When MgSn2O3 in P2_1/m, No. 11 (uniaxially strained by +1.2% along [010]) is calculated with PET-OMat-S+D3(BJ) (machine-learned potential), the strain energy is 0.498 meV/atom and the uniaxial stress (tension positive) is 0.841 GPa.
We ran DFT-PBEsol on SiC in Imm2, No. 44 (under biaxial strain of -3% in the (001) plane) and found that its strain energy is 25.08 meV/atom and its half-trace of the in-plane stress tensor (compression negative) is -12.27 GPa.
When CoCu in P-6m2, No. 187 (under biaxial strain of -0.8% in the (11-20) plane) is calculated with MEAM (force field), the strain energy is 1.337 meV/atom and the half-trace of the in-plane stress tensor (compression negative) is -2.305 GPa.
When InAs (uniaxially strained by +1.5% along [111]) is calculated with DFT-PBE, the strain energy is 1.634 meV/atom and the uniaxial stress (tension positive) is 1.189 GPa.